Calculated properties

formula & space group & system & theory & result \\
\hline
La2YAlO6 & P4/mmm & on the lattice of La2ScAlO6 & DFT (PBEsol) & mean distance to the nearest neighbour 2.045 Å; mean distance from the Y site to its 6 nearest neighbours 2.014 Å \\
Ta$_{2}$Nb$_{2}$CN$_{3}$ & I4/mmm & (001) biaxial strain, ε$_{∥}$ = +3%, ε$_{⊥}$ = 0 & r2SCAN meta-GGA & mean distance to the nearest neighbour 2.199 Å; shortest distance from Nb to its first shell of neighbours 2.150 Å; longest distance from Nb to its first shell of neighbours 2.284 Å \\
SnSe2 & - & sheet, +1% biaxial strain in its plane & DFT (PBE) & mean distance to the nearest neighbour 2.756 Å; height between the outermost atoms 3.168 Å; shortest distance from Sn to its first shell of neighbours 2.756 Å; longest distance from Sn to its first shell of neighbours 2.756 Å \\
w-BN & P63mc & +3% uniaxial strain along [11-20], other dimensions held & DFT (PBEsol) & mean distance to the nearest neighbour 1.563 Å; shortest distance from B to its first shell of neighbours 1.563 Å; longest distance from B to its first shell of neighbours 1.588 Å \\
SnS2 & I4/m & +1.5% uniaxial strain along [001], other dimensions held & DFT (PBEsol) & mean distance to the nearest neighbour 2.546 Å; shortest distance from S to its first shell of neighbours 2.530 Å; longest distance from S to its first shell of neighbours 2.617 Å \\
TaMo$_{3}$C$_{4}$ & Pm$\bar{3}$m & same cell size and shape as TaV$_{3}$C$_{4}$ & DFT (PBEsol) & mean distance to the nearest neighbour 2.111 Å; mean distance from the Mo site to its 6 nearest neighbours 2.111 Å \\
Ba$_{2}$SnTiO$_{6}$ & P4/mmm & +4.5% [100]/[001] shear strain & DFT (PBE) & mean distance to the nearest neighbour 2.189 Å; shortest distance from O to its first shell of neighbours 1.995 Å; longest distance from O to its first shell of neighbours 2.109 Å \\
FeCoPdNi & Pmmm & +2.4% shear strain between [001] and [100] & DFT (PBEsol) & mean distance to the nearest neighbour 2.525 Å; shortest distance from Ni to its first shell of neighbours 2.525 Å; longest distance from Ni to its first shell of neighbours 2.595 Å \\